optB88-vdW//rev-vdW-DF2 predicts that Ni(EtCp)2 adsorbed on Al-terminated Ni2Al3(10-11) (remark: the same calculation in rev-vdW-DF2 missed its lab check on binding energies) has a harmonic free energy of adsorption at 10 Pa and 200 °C of -0.61 eV, a harmonic free energy of adsorption at 10 Pa and 300 °C of -0.28 eV and a harmonic free energy of adsorption at 10 Pa and 400 °C of 0.04 eV.